Calculated properties

* KNa2LaI6 [R3]: PBEsol lattice parameter along the a axis 8.124 Å, c 22.10 Å, ρ 3.885 g cm⁻³, mean nearest-neighbour distance 3.182 Å, average distance between Na and its 6 nearest neighbours 3.210 Å
* La3PtCu(010) surface [C2/m], 6.1 Å slab: PET-MAD-S 1.6 (machine-learned potential) surface energy 1.08 J/m²
* HfTaSe3Te [P3m1]: rVV10 density of states N(E) averaged over approximately EF ± 0.4 eV 0.391 states/eV per atom
* H2CoO2 [P-3m1], two-dimensional (2D) nanosheet, 1 ML: LDA net spin moment 0.60 Bohr magnetons per atom
* Zn3Cd3S4Se2 [P1]: r2SCAN V/N 23.4 A^3/atom
* La3AgAl3Ge2 [P31m], neutral Al vacancy (V_Al), pure-element reservoirs, 27-atom supercell: PBEsol formation energy E_f 1.21 eV
* CsThS2F [P21/m]: r2SCAN (remark: doubtful) CBM effective mass 1.24 mₑ
* La2AgAl7 [P-4m2], neutral antisite La on the Al sublattice (La_Al) (site 2 of 5), pure-element reservoirs, 40-atom supercell: r2SCAN+D3(BJ)-ATM+SOC formation energy E_f 2.34 eV
* YSc3Al2N6 [C2/m]: HSE06 theoretical widest gap in the density of states around EF 1.415 eV, theoretical energy gap between occupied and unoccupied states 1.415 eV
* SrZnO2(11-20) surface [R-3m], 3.8 Å slab: LDA (remark: doubtful: it includes the strain energy of another functional's geometry) surface energy 0.52 J/m²
* AgCu2PS4 [Pmn21], Sb on the P site (Sb_P), 1 out of 4: GW (G0W0 from r2SCAN) theoretical widest gap in the density of states around EF 1.402 eV, theoretical energy gap between occupied and unoccupied states 1.402 eV
* Cu2HfSSe2 [P-1], neutral S vacancy (V_S), pure-element reservoirs, 24-atom supercell: PET-OMat-S (machine-learned potential) formation energy E_f 3.68 eV